Calculated properties

r²SCAN with HSE06 band edges predicts that a Cu-site vacancy in stannite Cu$_{2}$BeSnS$_{4}$ has an ε(0/-) − E$_{v}$ of 0.08 eV and an E$_{c}$ − ε(0/-) of 1.07 eV.
HSE gives an O dopant on a S site in 2H-stannic sulfide (P$\bar{3}$m1) an ε(2+/0) − E$_{v}$ of 0.18 eV and an E$_{c}$ − ε(2+/0) of 2.22 eV.